[DFT (LDA)] Ag2InGaTe4 in I-4: mixing energy relative to AgInTe2 and AgGaTe2 in the I-42d structure = 1.674 meV atom⁻¹